monoclinic Ca3CuNi2(PO4)4 [C2/c, #15] was studied in r²SCAN+U, where its hole mass along the b-axis equals 5.3 m₀.
orthorhombic LaPt2Si [Cmcm, #63] was studied in DFT-r2SCAN, where its per-atom electron population of the occupied La(5d) states equals 2.1, its normalized first moment of the occupied La 5d projected density of states about EF equals -3.17 eV, its per-atom electron population of the occupied La(4f) states equals 0.2, its normalized first moment of the occupied La 4f projected density of states about EF equals -2.51 eV, its per-atom electron population of the occupied Pt(5d) states equals 9.0 and its normalized first moment of the occupied Pt 5d projected density of states about EF equals -3.98 eV.
Within r²SCAN+U, Tutton's salt Cs2Fe(SO4)2·6H2O is found to have a Vzz(Cs) of -2.93 ×10²¹ V/m², a η of the EFG at Cs of 0.77, a Cs quadrupolar coupling constant CQ (absolute value) of 0.243 MHz, a highest-frequency Cs NQR line of 0.049 MHz, a Vzz(Fe) of 18.0 ×10²¹ V/m² and a η of the EFG at Fe of 0.32.
Within DFT-r2SCAN, Zr5Ru4Pd [P4/mmm] is found to have an average Bader charge of Zr of 1.54 e, an average Bader charge of Ru of -1.58 e and an average Bader charge of Pd of -1.36 e.
Within DFT-r2SCAN, RhIrPt6 [P4/mmm] is found to have a plasma frequency ωp of 7.09 eV, a √⟨v_F²⟩ of 4.31 ×10⁵ m/s, a ρλ of 4.64 ×10⁻¹⁶ Ω m², a minimum unscreened plasma frequency of 6.64 eV, a largest principal plasma frequency of 7.31 eV and a ρ × λ (best axis) of 4.44 ×10⁻¹⁶ Ω m².
ZnMn2O8 [P-3] was studied in r²SCAN+rVV10, where its shear modulus G equals 19.2 GPa, its Young's modulus of elasticity equals 45.7 GPa, its Poisson's ratio equals 0.19, its density equals 3.44 g/cc, its bulk modulus B equals 24.8 GPa and its A^U equals 0.95.
tetragonal Ba2Pt5P [I4mm, #107] was studied in DFT-r2SCAN, where its average interband ε₂ between 800 and 2500 nm equals 12.
Within r²SCAN+U, Bi2FeGaO6 [P1] is found to have a per-atom electron population of the occupied Ga(4s) states of 0.5, a gallium 4s band centre (filled states only, valence band top at zero) of -5.91 eV, a per-atom electron population of the occupied Ga(4p) states of 0.8, a gallium 4p band centre (filled states only, valence band top at zero) of -3.95 eV, a per-atom electron population of the occupied O(2p) states of 5.0 and an oxygen 2p band centre (filled states only, valence band top at zero) of -2.65 eV.
hexagonal FrCrF4 [P-62m, #189] was studied in r²SCAN+U, where its m*_DOS (electrons) equals 4.2 m₀, its Nc at 300 K equals 2.2e+20 cm^-3, its energy offset of the next same-spin conduction band equals 0.09 eV, its hole density-of-states effective mass equals 20 m₀, its NV (300 K) equals 2.3e+21 cm^-3 and its splitting between the top valence band and the next same-spin band equals 0.08 eV.
trigonal BaMgMo2O8 [P-3m1, #164] was studied in DFT-r2SCAN, where its Vzz(Ba) equals -19.9 ×10²¹ V/m², its η of the EFG at Ba equals 0.00, its Ba quadrupolar coupling constant CQ (absolute value) equals 114 MHz, its highest-frequency Ba NQR line equals 56.9 MHz, its Vzz(Mg) equals -0.46 ×10²¹ V/m² and its η of the EFG at Mg equals 0.00.
monoclinic SrZr2F10 [C2/c, #15] was studied in DFT-r2SCAN, where its elastic stiffness C11 equals 70.9 GPa, its elastic stiffness C12 equals 23.1 GPa, its elastic stiffness C13 equals 45.3 GPa, its elastic stiffness C22 equals 62.6 GPa, its elastic stiffness C23 equals 26.4 GPa and its elastic stiffness C33 equals 62.0 GPa.
Within DFT-r2SCAN, monoclinic Sr4Sn5Si2 [P2/m, #10] is found to have a ΔEf of -0.53 eV per atom.